Calculations on CaAgCu₄ (F4̄3m) with r²SCAN yield a formation energy per atom of -0.10 eV per atom.

With GGA-PBEsol, we obtain for CsRbLiAlH₆ (P3m1) a formation energy per atom of -0.32 eV per atom.

With r2SCAN+D3(BJ), we obtain for Sr₂ZnPAs (P2₁/m) a formation energy per atom of -1.08 eV per atom.

With MACE-MPA-0 (machine-learned potential), we obtain for La₆N₄SO (C2/m) a formation energy per atom of -1.79 eV per atom.

Calculations on Rb₂Mg₃GeP₄ (C222) with PET-MAD-S 1.6 (machine-learned potential) yield a formation energy per atom of -0.66 eV per atom.

With SOGGA, we obtain for In5Al2AsSb6 (R3m) (remark: doubtful: it includes the strain energy of another functional's geometry) a formation energy per atom of -0.03 eV per atom.

Calculations on PbSiO₃ (Pm3̄m) with HSE yield a formation energy per atom of -1.79 eV per atom. Experiment gives PbSiO3 (phase not stated) a formation enthalpy of -273.7 kcal/mol (298 K).

Calculations on Pd5AgTe (P4/mmm) with r²SCAN yield a formation energy per atom of -0.19 eV per atom.

Calculations on B2 VRu (Pm3̄m) with GGA-PBEsol yield a formation energy per atom of -0.22 eV per atom.

With LDA, we obtain for Zr₂MoAu (Fm3̄m) a formation energy per atom of -0.31 eV per atom.

Calculations on MoTi₂SiC₄ (P3m1) with LDA (remark: doubtful: it includes the strain energy of another functional's geometry) yield a formation energy per atom of 0.07 eV per atom.

Calculations on SrYIr₄ (F4̄3m) with r2SCAN+SOC yield a formation energy per atom of -0.61 eV per atom.